Relaxed structures from a DFT study of interstitial H in amorphous InGaZnO4 (cooled at 3 K/ps)

They can include metastable forms and reference structures, such as a clean host or a free molecule. Learned potentials proposed many of the starting structures, and made any amorphous part.

A periodic cell (24 Ga, 24 In, 96 O and 24 Zn atoms), relaxed in r2SCAN:
168
Lattice="12.8775 0 0 0 12.8775 0 0 0 12.8775" pbc="T T T"
O 5.557 1.426 0.408
O 5.301 4.387 0.362
O 8.479 8.911 0.547
O 10.018 1.196 0.637
O 11.154 7.215 0.62
O 1.289 10.142 0.59
O 10.658 10.802 0.589
Zn 12.499 11.019 0.589
In 3.294 4.77 1.031
O 5.946 8.519 1.049
Zn 11.782 0.814 1.058
In 3.436 11.166 1.08
O 9.706 4.514 1.216
Ga 7.674 7.263 1.203
Zn 10.382 8.926 1.231
Zn 9.195 12.359 1.227
In 2.203 8.243 1.409
O 5.578 11.59 1.437
O 0.692 1.399 1.524
O 3.588 6.704 1.674
In 8.806 2.584 1.763
In 7.091 10.181 1.755
Ga 6.045 0.47 1.874
O 1.46 4.247 1.863
Ga 10.527 6.019 1.862
O 7.827 0.666 2.237
Zn 6.074 4.684 2.187
O 6.664 6.452 2.543
O 9.217 7.252 2.465
O 0.75 7.508 2.597
O 3.578 9.409 2.574
O 8.754 11.044 2.608
O 2.535 12.001 2.721
O 11.758 12.532 2.742
Ga 0.977 2.732 2.764
O 7.128 3.278 2.78
O 11.52 9.417 2.811
Zn 0.642 5.634 2.946
In 5.011 7.774 2.858
Zn 0.799 12.641 2.981
O 4.252 4.238 3.068
O 11.604 5.428 3.2
O 5.145 1.033 3.355
Ga 4.192 2.52 3.666
O 9.84 2.614 3.702
O 6.697 9.039 3.744
O 2.393 2.126 3.818
Ga 12.842 8.639 3.762
In 10.61 10.965 3.777
Zn 8.092 12.561 3.908
O 12.462 2.746 3.971
Zn 11.185 1.137 4.097
Ga 10.925 4.105 4.303
In 8.522 7.94 4.258
In 2.968 10.727 4.267
Zn 3.515 5.322 4.608
O 1.64 5.536 4.615
O 1.135 9.84 4.6
O 6.493 11.756 4.59
In 7.902 3.33 4.659
O 9.814 12.672 4.72
O 4.687 6.938 4.79
O 0.77 0.1 4.904
O 9.257 4.902 4.861
O 9.441 9.621 4.999
Ga 6.194 10.091 5.223
Ga 2.267 1.1 5.394
O 12.519 7.853 5.434
In 5.605 0.503 5.49
O 4.398 2.252 5.545
O 7.574 1.484 5.595
O 6.325 4.496 5.61
O 4.365 9.906 5.603
O 3.475 12.54 5.564
Ga 1.013 6.678 5.838
Ga 6.047 6.293 5.924
O 11.717 4.246 6.007
O 7.759 7.066 5.967
O 11.804 10.653 6.044
Zn 12.79 2.673 6.058
O 11.379 1.254 6.327
Zn 3.939 8.16 6.41
Ga 0.538 9.408 6.404
In 9.335 0.828 6.589
Ga 5.052 3.579 6.629
O 3.794 4.883 6.58
Zn 8.934 5.481 6.603
O 2.06 8.027 6.639
Ga 10.078 10.198 6.643
In 12.669 12.523 6.689
O 1.47 1.914 6.853
O 6.904 9.853 6.908
O 1.422 11.008 7.238
O 5.439 7.305 7.367
O 9.304 11.774 7.361
O 0.705 5.785 7.453
In 3.443 11.715 7.517
O 5.629 12.617 7.486
Ga 11.868 5.097 7.612
Zn 7.731 8.249 7.656
O 9.585 8.874 7.799
O 10.298 5.992 7.917
O 5.808 2.747 8.044
Zn 2.523 5.005 7.983
O 9.117 2.401 8.084
O 7.748 4.949 8.111
Ga 6.278 10.998 8.201
O 0.056 8.796 8.256
Zn 1.295 7.369 8.699
O 0.174 0.115 8.827
Ga 7.484 3.23 8.769
O 4.564 10.419 8.752
O 3.29 0.441 8.852
Zn 1.745 1.6 8.863
O 12.014 3.739 8.882
O 11.255 10.814 8.883
In 0.414 10.821 9.13
In 5.314 1.034 9.233
O 3.108 6.586 9.151
Ga 9.39 11.348 9.186
Ga 10.322 3.156 9.252
O 2.369 3.595 9.306
Ga 8.975 6.011 9.309
In 5.276 6.696 9.318
O 7.513 7.285 9.426
In 10.997 8.746 9.368
O 7.508 11.572 9.405
O 7.161 1.947 10.148
O 9.191 4.376 10.173
O 5.344 4.787 10.248
O 0.611 6.207 10.237
O 1.919 10.422 10.423
In 11.957 0.68 10.544
Ga 3.75 3.857 10.545
O 10.095 7.13 10.491
O 9.394 9.853 10.474
Zn 3.83 10.896 10.528
O 10.022 12.617 10.452
In 0.556 4.084 10.632
O 0.792 1.984 10.904
O 10.549 2.263 10.865
O 5.163 12.394 10.866
O 4.487 2.231 10.978
Zn 2.626 6.552 11.08
O 12.362 8.956 11.14
O 6.511 9.469 11.24
Zn 6.819 11.361 11.242
In 8.261 8.267 11.269
In 8.712 1.141 11.449
O 4.713 7.189 11.375
In 12.075 6.857 11.682
Ga 1.215 9.362 11.736
O 2.653 4.656 11.847
Zn 9.844 11.107 11.83
O 11.906 4.743 11.938
Zn 5.925 5.715 11.986
Ga 4.418 0.715 12.068
In 9.945 4.082 12.103
Zn 6.235 2.917 12.178
Ga 5.184 8.742 12.243
O 1.692 7.678 12.332
O 3.81 9.931 12.295
O 12.59 12.666 12.345
O 7.638 6.49 12.395
O 8.136 12.175 12.39
Zn 1.329 0.976 12.531
O 8.142 2.88 12.563
O 2.93 12.842 12.711

A periodic cell (24 Ga, 1 H, 24 In, 96 O and 24 Zn atoms, charge +1), relaxed in r2SCAN:
169
Lattice="12.8775 0 0 0 12.8775 0 0 0 12.8775" pbc="T T T"
O 5.511 1.454 0.434
O 5.292 4.415 0.383
O 10.899 10.784 0.428
O 8.46 8.987 0.527
O 11.155 7.256 0.63
O 10.027 1.219 0.715
O 1.246 10.162 0.712
In 3.28 4.79 1.047
O 5.95 8.552 1.077
Zn 10.353 8.974 1.125
In 3.425 11.189 1.12
Zn 11.757 0.77 1.164
O 9.665 4.562 1.236
Ga 7.65 7.319 1.207
Zn 9.13 12.433 1.238
In 2.22 8.255 1.405
O 0.658 1.397 1.542
Zn 12.5 10.729 1.526
O 5.576 11.614 1.462
O 3.602 6.725 1.674
In 8.787 2.628 1.793
In 7.089 10.218 1.815
Ga 6.01 0.501 1.897
O 1.429 4.27 1.862
Ga 10.5 6.067 1.864
Zn 6.058 4.731 2.209
O 7.792 0.707 2.257
O 9.21 7.331 2.447
O 6.679 6.493 2.586
O 0.761 7.532 2.61
O 3.572 9.421 2.607
O 8.812 11.084 2.58
O 11.907 12.296 2.676
Ga 0.944 2.768 2.766
O 7.101 3.315 2.799
O 11.564 9.464 2.8
O 2.582 12.034 2.779
Zn 0.615 5.658 2.948
In 5.005 7.799 2.887
O 4.223 4.261 3.083
Zn 0.895 12.774 3.075
O 11.574 5.481 3.211
O 5.128 1.06 3.388
Ga 4.155 2.54 3.671
O 2.356 2.118 3.801
O 9.8 2.678 3.752
Ga 12.856 8.624 3.8
O 6.684 9.075 3.766
In 10.573 10.952 3.877
Zn 8.087 12.654 3.939
O 12.422 2.768 3.965
Zn 11.168 1.238 4.222
Ga 10.87 4.183 4.321
In 8.46 7.88 4.265
In 2.969 10.722 4.297
Zn 3.479 5.348 4.621
O 1.599 5.539 4.627
O 1.104 9.877 4.621
O 6.513 11.784 4.612
In 7.86 3.378 4.683
O 9.853 12.745 4.686
O 4.653 6.957 4.812
O 9.2 4.992 4.859
O 0.705 0.227 4.974
O 9.392 9.588 5.011
Ga 6.198 10.123 5.255
In 5.562 0.511 5.506
Ga 2.264 1.179 5.452
O 12.493 7.863 5.455
O 7.556 1.487 5.57
O 4.326 2.26 5.561
O 6.27 4.499 5.633
O 4.364 9.937 5.638
O 3.418 12.566 5.596
Ga 0.989 6.679 5.861
O 11.667 4.271 6.018
Ga 5.986 6.295 5.971
O 7.692 7.084 5.998
O 11.73 10.665 6.004
Zn 12.764 2.714 6.091
O 11.335 1.294 6.397
Zn 3.911 8.189 6.428
Ga 0.524 9.415 6.429
In 9.285 0.864 6.627
Ga 4.986 3.587 6.647
O 3.757 4.917 6.604
Zn 8.883 5.512 6.627
O 2.031 8.045 6.641
Ga 10.021 10.186 6.665
In 12.589 12.51 6.709
O 1.495 2.077 6.868
O 6.872 9.89 6.954
O 1.365 11.025 7.258
O 9.246 11.788 7.344
O 5.393 7.334 7.4
O 0.666 5.8 7.475
In 3.396 11.741 7.543
O 5.578 12.641 7.506
Ga 11.83 5.115 7.631
Zn 7.664 8.266 7.678
O 9.538 8.861 7.81
O 10.25 5.984 7.947
Zn 2.485 5.02 8.014
O 9.042 2.442 8.104
O 5.752 2.76 8.058
O 7.685 4.989 8.126
Ga 6.223 11.029 8.241
O 0.024 8.82 8.264
Zn 1.247 7.385 8.729
O 0.16 0.163 8.803
Zn 1.737 1.661 8.835
Ga 7.408 3.279 8.798
O 4.503 10.456 8.798
O 11.217 10.854 8.829
O 3.242 0.469 8.87
O 11.963 3.75 8.901
O 3.058 6.61 9.182
In 0.374 10.839 9.161
Ga 9.342 11.391 9.185
In 5.262 1.057 9.262
Ga 10.245 3.231 9.256
O 2.316 3.62 9.349
Ga 8.917 6.053 9.331
In 5.219 6.732 9.351
O 7.455 7.318 9.449
In 10.951 8.781 9.372
O 7.462 11.638 9.426
O 7.096 1.997 10.184
O 9.11 4.42 10.201
O 5.306 4.816 10.269
O 0.569 6.223 10.253
In 11.892 0.797 10.432
O 9.996 12.656 10.437
O 10.042 7.168 10.501
O 9.352 9.901 10.458
O 1.816 10.531 10.544
Ga 3.711 3.894 10.579
Zn 3.755 10.921 10.577
In 0.515 4.114 10.666
O 10.478 2.314 10.862
O 5.11 12.422 10.901
O 0.718 2.012 10.975
O 4.427 2.257 11.004
Zn 2.571 6.612 11.115
O 12.301 8.974 11.109
O 6.468 9.512 11.249
In 8.215 8.312 11.263
Zn 6.773 11.402 11.267
In 8.67 1.172 11.423
O 4.674 7.225 11.409
In 12.034 6.886 11.678
Ga 1.068 9.458 11.837
O 2.617 4.704 11.875
O 11.85 4.776 11.949
Zn 9.795 11.118 11.854
Zn 5.894 5.751 12.005
Ga 4.365 0.747 12.097
In 9.89 4.125 12.122
Zn 6.21 2.936 12.206
O 1.616 7.751 12.342
Ga 5.162 8.777 12.275
O 3.778 9.956 12.345
O 12.47 12.724 12.254
O 7.607 6.538 12.41
H 12.055 11.848 12.43
O 8.136 12.205 12.392
Zn 1.307 1.024 12.553
O 8.127 2.877 12.593
O 2.88 12.869 12.754

A periodic cell (24 Ga, 1 H, 24 In, 96 O and 24 Zn atoms, charge +1), relaxed in HSE06:
169
Lattice="12.8775 0 0 0 12.8775 0 0 0 12.8775" pbc="T T T"
O 5.284 4.465 0.426
O 10.955 10.729 0.365
O 5.429 1.445 0.498
O 8.461 8.983 0.549
O 11.137 7.214 0.618
O 1.255 10.146 0.707
O 10.032 1.253 0.758
In 3.269 4.81 1.071
O 5.942 8.566 1.077
Zn 10.375 8.953 1.083
In 3.415 11.186 1.109
Zn 11.756 0.755 1.172
O 9.644 4.544 1.195
Ga 7.642 7.329 1.211
Zn 9.051 12.507 1.219
In 2.21 8.249 1.425
O 0.66 1.404 1.54
Zn 12.505 10.71 1.52
O 5.572 11.602 1.489
O 3.585 6.726 1.721
In 8.783 2.642 1.796
In 7.091 10.214 1.806
Ga 5.973 0.482 1.932
O 1.434 4.278 1.886
Ga 10.472 6.041 1.854
O 7.75 0.74 2.268
Zn 6.037 4.761 2.269
O 9.193 7.297 2.461
O 8.798 11.123 2.542
O 6.662 6.528 2.59
O 0.736 7.547 2.61
O 3.564 9.419 2.598
O 11.922 12.279 2.665
Ga 0.943 2.768 2.764
O 7.125 3.355 2.805
O 11.556 9.466 2.804
O 2.585 12.016 2.77
In 4.999 7.822 2.887
Zn 0.593 5.671 2.962
O 4.212 4.253 3.103
Zn 0.906 12.79 3.073
O 11.55 5.443 3.187
O 5.13 1.073 3.424
Ga 4.14 2.539 3.69
O 9.8 2.671 3.746
O 2.35 2.108 3.804
Ga 12.849 8.639 3.812
O 6.701 9.1 3.756
In 10.544 10.963 3.82
Zn 8.078 12.677 3.941
O 12.425 2.755 3.962
Zn 11.157 1.237 4.223
Ga 10.868 4.167 4.329
In 8.46 7.916 4.254
In 2.966 10.718 4.289
Zn 3.471 5.37 4.628
O 1.594 5.579 4.629
O 1.114 9.877 4.626
O 6.518 11.804 4.638
In 7.862 3.368 4.689
O 9.85 12.727 4.677
O 4.672 6.963 4.806
O 9.204 4.945 4.888
O 0.721 0.214 4.977
O 9.422 9.599 4.994
Ga 6.193 10.136 5.243
In 5.564 0.523 5.524
Ga 2.268 1.171 5.455
O 12.497 7.876 5.461
O 7.571 1.488 5.582
O 4.322 2.262 5.571
O 6.273 4.508 5.638
O 4.368 9.921 5.589
O 3.424 12.564 5.609
Ga 0.99 6.699 5.877
O 11.692 4.273 6.01
Ga 6.003 6.307 5.961
O 7.706 7.098 5.978
O 11.762 10.666 6.041
Zn 12.765 2.699 6.077
O 11.342 1.271 6.373
Zn 3.918 8.19 6.418
Ga 0.534 9.422 6.437
In 9.302 0.85 6.622
Ga 4.975 3.605 6.638
O 3.734 4.913 6.603
Zn 8.893 5.527 6.631
O 2.035 8.058 6.639
Ga 10.048 10.194 6.649
In 12.608 12.51 6.702
O 1.491 2.054 6.869
O 6.851 9.886 6.944
O 1.382 11.037 7.269
O 5.39 7.312 7.4
O 9.294 11.792 7.352
O 0.662 5.815 7.484
O 5.578 12.657 7.511
Ga 11.834 5.113 7.622
In 3.389 11.781 7.558
Zn 7.688 8.281 7.675
O 9.555 8.897 7.816
O 10.26 5.983 7.95
O 9.087 2.46 8.05
O 5.741 2.775 8.041
Zn 2.487 5.031 8.036
O 7.712 4.971 8.129
Ga 6.211 11.035 8.225
O 0.031 8.827 8.27
Ga 7.428 3.244 8.723
O 0.145 0.152 8.797
Zn 1.73 1.664 8.841
Zn 1.228 7.38 8.756
O 4.489 10.487 8.785
O 3.256 0.494 8.888
O 11.968 3.755 8.893
O 11.235 10.843 8.899
In 0.386 10.836 9.149
Ga 10.253 3.237 9.242
O 3.049 6.622 9.191
Ga 9.352 11.361 9.186
In 5.274 1.076 9.258
Ga 8.921 6.039 9.333
In 5.205 6.739 9.349
O 2.329 3.623 9.375
O 7.468 7.313 9.437
In 10.957 8.788 9.39
O 7.472 11.593 9.401
O 7.15 1.92 10.045
O 9.145 4.418 10.207
O 5.286 4.849 10.273
O 0.577 6.195 10.289
In 11.88 0.771 10.424
O 9.985 12.648 10.426
O 10.044 7.167 10.491
O 9.351 9.886 10.479
Ga 3.726 3.893 10.6
O 1.792 10.528 10.554
Zn 3.739 10.94 10.572
In 0.51 4.095 10.658
O 10.464 2.285 10.831
O 5.121 12.443 10.892
O 0.699 1.999 10.957
O 4.493 2.28 11.032
Zn 2.572 6.589 11.127
O 12.32 8.891 11.108
Zn 6.772 11.397 11.235
In 8.633 1.163 11.342
In 8.211 8.302 11.258
O 6.489 9.51 11.264
O 4.688 7.252 11.394
In 11.982 6.835 11.656
Ga 1.064 9.429 11.839
O 2.642 4.691 11.905
O 11.84 4.732 11.932
Zn 9.785 11.132 11.861
Zn 5.881 5.769 12.001
Ga 4.362 0.749 12.086
In 9.9 4.053 12.111
Ga 5.167 8.792 12.272
O 3.815 9.999 12.333
O 12.442 12.728 12.256
Zn 6.175 2.951 12.385
O 7.591 6.564 12.413
O 1.691 7.768 12.354
H 12.043 11.845 12.434
O 8.129 12.229 12.365
Zn 1.292 1.007 12.546
O 8.101 2.823 12.567
O 2.877 12.863 12.727

A periodic cell (24 Ga, 1 H, 24 In, 96 O and 24 Zn atoms, charge +1), relaxed in r2SCAN:
169
Lattice="12.8775 0 0 0 12.8775 0 0 0 12.8775" pbc="T T T"
O 5.525 1.484 0.449
O 5.296 4.39 0.367
O 8.538 8.863 0.51
O 10.646 10.769 0.525
O 10.031 1.16 0.678
O 11.167 7.208 0.698
O 1.239 10.157 0.743
In 7.102 10.413 0.899
Zn 11.819 0.757 0.952
In 3.3 4.806 1.053
O 5.973 8.562 1.108
In 3.416 11.178 1.133
Zn 9.369 12.217 1.073
Ga 7.627 7.32 1.247
Zn 10.367 8.905 1.244
O 9.694 4.496 1.298
Zn 12.424 10.878 1.273
In 2.245 8.245 1.421
O 5.499 11.651 1.401
O 0.685 1.409 1.49
O 3.669 6.752 1.641
In 8.797 2.527 1.826
Ga 6.079 0.483 1.875
O 1.453 4.28 1.872
Ga 10.478 6.026 1.917
O 7.881 0.584 2.237
Zn 6.082 4.685 2.189
O 9.22 7.325 2.513
O 8.49 10.93 2.513
O 6.675 6.447 2.591
O 0.792 7.49 2.615
O 11.891 12.356 2.619
Ga 0.958 2.756 2.734
O 3.56 9.413 2.655
O 7.103 3.252 2.81
O 11.617 9.519 2.788
O 2.6 12.047 2.784
In 5.058 7.84 2.927
Zn 0.909 12.802 2.941
Zn 0.607 5.623 2.974
O 4.236 4.242 3.084
H 8.64 10.17 3.094
O 11.57 5.484 3.267
O 5.19 1.04 3.38
Ga 4.194 2.512 3.659
O 2.378 2.114 3.787
O 9.809 2.653 3.771
Ga 0.004 8.605 3.763
Zn 8.1 12.477 3.884
O 12.446 2.766 3.955
O 6.654 8.875 4.016
In 10.992 11.024 4.064
Zn 11.157 1.223 4.176
Ga 10.866 4.165 4.344
In 8.471 7.837 4.342
In 2.95 10.732 4.308
Zn 3.475 5.313 4.63
O 1.061 9.903 4.617
In 7.854 3.354 4.695
O 1.591 5.525 4.658
O 6.552 11.749 4.727
O 9.85 12.659 4.671
O 4.618 6.933 4.831
O 0.704 0.133 4.871
O 9.198 4.954 4.906
O 9.45 9.671 4.892
Ga 6.166 10.076 5.297
Ga 2.246 1.113 5.379
O 12.483 7.885 5.441
In 5.603 0.516 5.506
O 7.577 1.504 5.65
O 4.372 2.261 5.551
O 3.438 12.561 5.57
O 6.298 4.518 5.672
O 4.319 9.964 5.724
Ga 0.955 6.675 5.868
Zn 12.783 2.741 6.043
O 11.687 4.284 6.029
Ga 5.998 6.323 5.957
O 7.74 7.043 6.094
O 11.744 10.719 6.139
O 11.329 1.308 6.313
Zn 3.884 8.166 6.426
Ga 0.52 9.427 6.426
In 9.308 0.853 6.646
O 3.743 4.875 6.616
Ga 9.925 10.238 6.602
Ga 5.011 3.581 6.659
Zn 8.852 5.433 6.686
O 1.996 8.05 6.657
In 12.71 12.654 6.726
O 1.387 1.859 6.849
O 6.936 9.886 6.978
O 1.398 11.032 7.232
O 5.387 7.334 7.4
O 0.641 5.813 7.492
In 3.442 11.71 7.512
O 9.447 11.814 7.494
O 5.562 12.638 7.517
Ga 11.808 5.108 7.659
Zn 7.7 8.259 7.727
O 9.586 8.918 7.784
Zn 2.478 5.033 8.017
O 10.239 6.005 7.964
O 5.763 2.739 8.078
O 9.056 2.4 8.174
O 7.694 4.945 8.218
Ga 6.213 11.018 8.216
O 0.001 8.857 8.288
Zn 1.238 7.396 8.725
O 0.118 0.149 8.821
O 3.196 0.431 8.845
O 4.53 10.433 8.823
Zn 1.691 1.632 8.92
Ga 7.415 3.221 8.859
O 11.952 3.752 8.921
In 0.479 10.886 9.142
O 3.047 6.616 9.181
In 5.188 1.067 9.268
Ga 10.261 3.176 9.334
O 2.305 3.629 9.338
In 5.217 6.68 9.326
In 10.966 8.72 9.343
Ga 9.337 11.374 9.336
Ga 8.936 6.016 9.382
O 7.467 11.611 9.378
O 7.48 7.327 9.484
O 11.343 10.866 9.458
O 7.065 1.988 10.277
O 9.162 4.406 10.271
O 5.291 4.789 10.27
O 0.536 6.258 10.257
In 11.868 0.691 10.535
O 10.095 7.149 10.515
O 9.364 9.856 10.508
O 1.871 10.412 10.516
O 9.907 12.678 10.533
Ga 3.688 3.882 10.592
Zn 3.771 10.903 10.607
In 0.504 4.101 10.661
O 0.74 1.982 10.879
O 10.52 2.292 10.94
O 5.076 12.431 10.884
O 4.358 2.227 11
Zn 2.546 6.605 11.106
Zn 6.784 11.512 11.146
In 8.259 8.29 11.303
O 12.23 9.036 11.323
O 4.709 7.215 11.366
Zn 10.903 10.717 11.521
In 8.672 1.11 11.578
O 6.547 9.629 11.594
In 12.056 6.87 11.752
O 2.609 4.718 11.877
Ga 1.103 9.459 11.878
O 11.897 4.757 11.999
Zn 5.912 5.722 11.999
Ga 4.379 0.743 12.138
Zn 6.239 2.918 12.168
In 9.942 4.067 12.184
Ga 5.118 8.705 12.322
O 12.528 12.574 12.263
Zn 1.278 0.872 12.437
O 7.594 6.526 12.433
O 1.602 7.728 12.359
O 3.743 9.889 12.374
O 8.143 2.86 12.649
O 7.888 12.166 12.587
O 2.893 12.816 12.722

A periodic cell (24 Ga, 1 H, 24 In, 96 O and 24 Zn atoms, charge +1), relaxed in HSE06:
169
Lattice="12.8775 0 0 0 12.8775 0 0 0 12.8775" pbc="T T T"
O 5.291 4.4 0.373
O 5.512 1.475 0.457
O 8.526 8.866 0.515
O 10.66 10.745 0.519
O 10.029 1.147 0.69
O 11.145 7.184 0.693
O 1.242 10.147 0.743
In 7.086 10.417 0.874
Zn 11.82 0.731 0.959
Zn 9.368 12.2 1.045
In 3.302 4.812 1.069
O 5.958 8.577 1.099
In 3.416 11.182 1.123
Ga 7.609 7.333 1.241
Zn 10.364 8.886 1.236
O 9.687 4.482 1.282
Zn 12.425 10.839 1.301
In 2.239 8.239 1.434
O 5.496 11.65 1.396
O 0.682 1.42 1.497
O 3.652 6.746 1.669
In 8.795 2.511 1.824
Ga 6.069 0.478 1.88
O 1.466 4.284 1.896
Ga 10.451 6.012 1.919
O 7.862 0.591 2.244
Zn 6.076 4.682 2.201
O 9.2 7.316 2.527
O 8.472 10.947 2.472
O 6.649 6.459 2.563
O 0.774 7.503 2.61
O 3.556 9.405 2.643
O 11.921 12.329 2.614
Ga 0.962 2.76 2.739
O 7.127 3.268 2.815
O 11.608 9.518 2.815
O 2.602 12.021 2.779
In 5.054 7.844 2.92
Zn 0.929 12.822 2.94
Zn 0.594 5.633 2.983
H 8.719 10.174 2.987
O 4.232 4.223 3.091
O 11.553 5.464 3.256
O 5.191 1.039 3.387
Ga 4.188 2.5 3.672
O 2.376 2.098 3.797
O 9.818 2.649 3.751
Ga 0.004 8.606 3.776
Zn 8.113 12.455 3.869
O 12.455 2.76 3.96
O 6.648 8.885 4.008
In 11.038 11.041 4.086
Zn 11.146 1.231 4.187
In 8.47 7.904 4.338
In 2.949 10.719 4.297
Ga 10.865 4.155 4.351
Zn 3.477 5.316 4.634
O 1.07 9.897 4.626
In 7.859 3.339 4.694
O 1.596 5.564 4.658
O 6.566 11.758 4.749
O 9.86 12.647 4.665
O 4.634 6.93 4.826
O 0.696 0.118 4.875
O 9.205 4.898 4.942
O 9.471 9.697 4.891
Ga 6.156 10.084 5.286
Ga 2.235 1.09 5.378
In 5.618 0.52 5.508
O 12.493 7.896 5.452
O 4.397 2.256 5.553
O 3.435 12.554 5.576
O 7.593 1.511 5.67
O 6.311 4.522 5.684
O 4.317 9.949 5.683
Ga 6.014 6.327 5.944
Ga 0.958 6.687 5.884
Zn 12.781 2.729 6.034
O 11.707 4.287 6.026
O 7.751 7.056 6.067
O 11.756 10.737 6.146
O 11.325 1.295 6.314
Zn 3.893 8.163 6.415
Ga 0.538 9.43 6.436
O 3.732 4.849 6.613
Ga 9.942 10.256 6.602
In 9.314 0.849 6.654
Ga 5.022 3.584 6.656
Zn 8.853 5.449 6.694
O 2.001 8.057 6.665
In 12.719 12.665 6.737
O 1.375 1.827 6.849
O 6.901 9.876 6.974
O 1.397 11.04 7.25
O 5.385 7.303 7.402
O 0.636 5.821 7.5
In 3.426 11.752 7.521
O 9.456 11.821 7.501
O 5.557 12.656 7.517
Ga 11.806 5.107 7.653
Zn 7.71 8.266 7.72
O 9.593 8.94 7.778
Zn 2.484 5.038 8.028
O 10.246 6.01 7.969
O 5.765 2.744 8.079
O 9.074 2.391 8.179
O 7.721 4.925 8.236
Ga 6.195 11.029 8.197
O 12.872 8.862 8.291
Zn 1.222 7.39 8.74
O 0.1 0.133 8.828
O 3.202 0.459 8.848
Ga 7.427 3.198 8.841
O 4.506 10.466 8.802
Zn 1.681 1.637 8.935
O 11.946 3.761 8.921
In 0.467 10.879 9.143
O 3.038 6.621 9.188
In 5.189 1.085 9.268
Ga 10.262 3.182 9.342
In 5.2 6.682 9.326
In 10.958 8.723 9.333
Ga 9.331 11.37 9.34
O 2.3 3.644 9.36
Ga 8.941 6.01 9.387
O 7.461 11.58 9.361
O 7.496 7.326 9.476
O 11.343 10.851 9.479
O 7.079 1.973 10.258
O 9.195 4.417 10.29
O 5.269 4.811 10.273
O 0.534 6.254 10.288
In 11.861 0.685 10.535
O 10.103 7.161 10.506
O 9.36 9.846 10.504
O 1.846 10.425 10.523
O 9.899 12.687 10.514
Ga 3.685 3.886 10.609
Zn 3.752 10.921 10.593
In 0.491 4.101 10.655
O 0.727 1.989 10.867
O 10.519 2.281 10.936
O 5.071 12.449 10.87
O 4.373 2.238 11.005
Zn 2.536 6.589 11.114
Zn 6.773 11.519 11.126
O 4.723 7.242 11.349
In 8.248 8.293 11.298
O 12.238 9.005 11.327
Zn 10.91 10.678 11.518
In 8.668 1.103 11.565
O 6.555 9.639 11.602
In 12.007 6.852 11.736
O 2.622 4.715 11.902
Ga 1.105 9.449 11.882
O 11.891 4.745 11.988
Zn 5.894 5.738 12.002
Ga 4.379 0.749 12.131
Zn 6.237 2.915 12.203
In 9.955 4.032 12.19
Ga 5.115 8.723 12.311
O 12.524 12.594 12.253
Zn 1.271 0.877 12.437
O 7.577 6.554 12.426
O 1.659 7.752 12.365
O 3.765 9.929 12.358
O 8.149 2.835 12.644
O 7.881 12.17 12.568
O 2.896 12.832 12.728
